First-principles data

According to DFT (r2SCAN), Y<sub>2</sub>Cu<sub>2</sub>S in No. 187 has a ρ<sub>calc</sub> of 5.470 g/cm^3, a mean NN distance of 2.679 Å, a lattice parameter along the a axis of 3.975 Å, a c of 7.475 Å and a mean S-site bond distance (CN = 6) of 2.935 Å.